Computed values

Formula & Space group & Functional & E$_f$ [eV per atom] \\
\hline
hexagonal Bi$_2$CdGd & P6/mmm & PBE+U & -0.33 \\